DFT results

| compound | space group | functional | result |
|---|---|---|---|
| monoclinic La5PTe5 | C2/m, monoclinic | r2SCAN+rVV10 | plasma frequency 2.82 eV; rms Fermi velocity 5.18 ×10⁵ m/s; resistivity times mean free path 33.2 ×10⁻¹⁶ Ω m²; lowest plasma frequency 2.45 eV; highest plasma frequency 3.20 eV; resistivity times mean free path along best axis 27.1 ×10⁻¹⁶ Ω m² |
| orthorhombic CuPtMg2 | Pmmm, orthorhombic | r²SCAN | plasma frequency 6.99 eV; rms Fermi velocity 10.0 ×10⁵ m/s; resistivity times mean free path 10.5 ×10⁻¹⁶ Ω m²; lowest plasma frequency 6.15 eV; highest plasma frequency 7.51 eV; resistivity times mean free path along best axis 9.55 ×10⁻¹⁶ Ω m² |
| orthorhombic PdNiHf | Amm2, orthorhombic | r²SCAN | plasma frequency 3.59 eV; rms Fermi velocity 4.10 ×10⁵ m/s; resistivity times mean free path 18.9 ×10⁻¹⁶ Ω m²; lowest plasma frequency 1.99 eV; highest plasma frequency 4.34 eV; resistivity times mean free path along best axis 12.9 ×10⁻¹⁶ Ω m² |
| Sr9Tl4H | I4/m | r²SCAN | plasma frequency 1.41 eV; rms Fermi velocity 1.63 ×10⁵ m/s; resistivity times mean free path 44.2 ×10⁻¹⁶ Ω m²; lowest plasma frequency 1.36 eV; highest plasma frequency 1.50 eV; resistivity times mean free path along best axis 38.4 ×10⁻¹⁶ Ω m² |
| tetragonal Ir2Mg2Si | P4/mbm, tetragonal | r²SCAN | plasma frequency 4.72 eV; rms Fermi velocity 5.65 ×10⁵ m/s; resistivity times mean free path 14.1 ×10⁻¹⁶ Ω m²; lowest plasma frequency 3.27 eV; highest plasma frequency 6.74 eV; resistivity times mean free path along best axis 7.22 ×10⁻¹⁶ Ω m² |
| orthorhombic Co6ZrHf5 | Immm, orthorhombic | r²SCAN | plasma frequency 4.24 eV; rms Fermi velocity 5.24 ×10⁵ m/s; resistivity times mean free path 15.2 ×10⁻¹⁶ Ω m²; lowest plasma frequency 4.21 eV; highest plasma frequency 4.28 eV; resistivity times mean free path along best axis 14.7 ×10⁻¹⁶ Ω m² |
| hexagonal Nb3C2P | P6_3/mmc, hexagonal | r²SCAN | plasma frequency 4.24 eV; rms Fermi velocity 4.17 ×10⁵ m/s; resistivity times mean free path 12.5 ×10⁻¹⁶ Ω m²; lowest plasma frequency 3.78 eV; highest plasma frequency 5.03 eV; resistivity times mean free path along best axis 9.21 ×10⁻¹⁶ Ω m² |
| orthorhombic Pd2LuSi | Pnma, orthorhombic | r²SCAN | plasma frequency 2.66 eV; rms Fermi velocity 3.92 ×10⁵ m/s; resistivity times mean free path 29.3 ×10⁻¹⁶ Ω m²; lowest plasma frequency 2.20 eV; highest plasma frequency 3.31 eV; resistivity times mean free path along best axis 19.3 ×10⁻¹⁶ Ω m² |
| orthorhombic Ni2Mg5Sr | Immm, orthorhombic | r²SCAN | plasma frequency 4.87 eV; rms Fermi velocity 5.62 ×10⁵ m/s; resistivity times mean free path 12.8 ×10⁻¹⁶ Ω m²; lowest plasma frequency 4.61 eV; highest plasma frequency 5.09 eV; resistivity times mean free path along best axis 11.9 ×10⁻¹⁶ Ω m² |
| monoclinic Zn4Au3Pt2 | C2/m, monoclinic | r²SCAN | plasma frequency 6.89 eV; rms Fermi velocity 11.3 ×10⁵ m/s; resistivity times mean free path 12.1 ×10⁻¹⁶ Ω m²; lowest plasma frequency 5.94 eV; highest plasma frequency 7.74 eV; resistivity times mean free path along best axis 9.83 ×10⁻¹⁶ Ω m² |
| orthorhombic Zn6Ag5Pt | Immm, orthorhombic | r²SCAN | plasma frequency 7.35 eV; rms Fermi velocity 11.4 ×10⁵ m/s; resistivity times mean free path 10.8 ×10⁻¹⁶ Ω m²; lowest plasma frequency 6.74 eV; highest plasma frequency 7.73 eV; resistivity times mean free path along best axis 9.76 ×10⁻¹⁶ Ω m² |
| AcRhSiN | P4/nmm | r²SCAN | plasma frequency 3.87 eV; rms Fermi velocity 5.93 ×10⁵ m/s; resistivity times mean free path 20.2 ×10⁻¹⁶ Ω m²; lowest plasma frequency 3.71 eV; highest plasma frequency 4.16 eV; resistivity times mean free path along best axis 18.2 ×10⁻¹⁶ Ω m² |
| orthorhombic Sn6GaSr2 | Amm2, orthorhombic | r²SCAN | plasma frequency 4.16 eV; rms Fermi velocity 8.07 ×10⁵ m/s; resistivity times mean free path 24.7 ×10⁻¹⁶ Ω m²; lowest plasma frequency 2.23 eV; highest plasma frequency 5.04 eV; resistivity times mean free path along best axis 18.0 ×10⁻¹⁶ Ω m² |
| orthorhombic In4PdIrY2 | Amm2, orthorhombic | r²SCAN | plasma frequency 3.87 eV; rms Fermi velocity 4.92 ×10⁵ m/s; resistivity times mean free path 17.2 ×10⁻¹⁶ Ω m²; lowest plasma frequency 3.44 eV; highest plasma frequency 4.32 eV; resistivity times mean free path along best axis 14.9 ×10⁻¹⁶ Ω m² |
| PrCr4Al8 | I4/mmm | r²SCAN | plasma frequency 2.06 eV; rms Fermi velocity 3.29 ×10⁵ m/s; resistivity times mean free path 39.6 ×10⁻¹⁶ Ω m²; lowest plasma frequency 1.68 eV; highest plasma frequency 2.23 eV; resistivity times mean free path along best axis 34.1 ×10⁻¹⁶ Ω m² |
| orthorhombic Zn6Co5Mn | Immm, orthorhombic | r²SCAN | plasma frequency 3.55 eV; rms Fermi velocity 3.79 ×10⁵ m/s; resistivity times mean free path 15.9 ×10⁻¹⁶ Ω m²; lowest plasma frequency 2.39 eV; highest plasma frequency 4.19 eV; resistivity times mean free path along best axis 12.5 ×10⁻¹⁶ Ω m² |
| tetragonal In2Co3Mg | P4/mmm, tetragonal | r²SCAN | plasma frequency 3.22 eV; rms Fermi velocity 3.86 ×10⁵ m/s; resistivity times mean free path 20.1 ×10⁻¹⁶ Ω m²; lowest plasma frequency 2.69 eV; highest plasma frequency 3.45 eV; resistivity times mean free path along best axis 17.4 ×10⁻¹⁶ Ω m² |
| orthorhombic Ca2Sb3 | Pnna, orthorhombic | r2SCAN+rVV10 | plasma frequency 3.61 eV; rms Fermi velocity 8.54 ×10⁵ m/s; resistivity times mean free path 33.3 ×10⁻¹⁶ Ω m²; lowest plasma frequency 1.39 eV; highest plasma frequency 4.34 eV; resistivity times mean free path along best axis 23.4 ×10⁻¹⁶ Ω m² |
| orthorhombic MgSi | Cmcm, orthorhombic | r²SCAN | plasma frequency 5.28 eV; rms Fermi velocity 8.43 ×10⁵ m/s; resistivity times mean free path 16.2 ×10⁻¹⁶ Ω m²; lowest plasma frequency 3.72 eV; highest plasma frequency 6.53 eV; resistivity times mean free path along best axis 12.0 ×10⁻¹⁶ Ω m² |
| monoclinic Pt8Co2V | C2/m, monoclinic | r²SCAN | plasma frequency 3.50 eV; rms Fermi velocity 2.75 ×10⁵ m/s; resistivity times mean free path 12.4 ×10⁻¹⁶ Ω m²; lowest plasma frequency 3.18 eV; highest plasma frequency 3.76 eV; resistivity times mean free path along best axis 10.4 ×10⁻¹⁶ Ω m² |
| LiMoFeAl | F-43m | r²SCAN | plasma frequency 1.36 eV; rms Fermi velocity 4.40 ×10⁵ m/s; resistivity times mean free path 120 ×10⁻¹⁶ Ω m² |
| LiFePt6 | Fm-3m | r²SCAN | plasma frequency 5.85 eV; rms Fermi velocity 5.35 ×10⁵ m/s; resistivity times mean free path 8.31 ×10⁻¹⁶ Ω m²; spin polarisation of current 8 % |
| hexagonal Al12Rh4Ca3 | P6_3/mmc, hexagonal | r²SCAN | plasma frequency 2.20 eV; rms Fermi velocity 3.51 ×10⁵ m/s; resistivity times mean free path 39.4 ×10⁻¹⁶ Ω m²; lowest plasma frequency 1.63 eV; highest plasma frequency 2.44 eV; resistivity times mean free path along best axis 33.6 ×10⁻¹⁶ Ω m² |
| tetragonal Au2AgBaSi | P4/mmm, tetragonal | r²SCAN | plasma frequency 5.79 eV; rms Fermi velocity 10.4 ×10⁵ m/s; resistivity times mean free path 16.0 ×10⁻¹⁶ Ω m²; lowest plasma frequency 3.48 eV; highest plasma frequency 6.65 eV; resistivity times mean free path along best axis 12.7 ×10⁻¹⁶ Ω m² |